Compound & Space group & Functional & Atomic volume [Å^3/atom] \\
\hline
RbW₂O₆ & R3m, rhombohedral & HSE & 15 \\